Computed values

crystal & space group & theory & volume [Å³ per atom] \\
\hline
Cs3KSiS4 & R3m & GGA-PBE & 36 \\
rhombohedral ZrNbN$_3$ & R3c & r²SCAN & 12 \\